compound; method; Hirshfeld stockholder charge on the first product's zirconium atom [e]; length of the new hydrogen–chlorine bond in the second reaction product [Å]; H–Cl Mayer bond order in the second product (new bond)
the gas-phase abstraction ZrCl4 + H → ZrCl3 + HCl; ωB97X-D3(BJ); 0.58; 1.28; 0.99